Simulation summary

crystal	symmetry	case	functional	N(E) within ~0.2 eV of EF [states/eV per atom]	elastic strain energy [meV per atom]	applied uniaxial stress (σ > 0 for tension) [GPa]
Ir6 Ti1 Zr1	Fm-3m	uniaxial strain ∥ [001]: -1.6%	r2SCAN	0.688	3.672	-4.882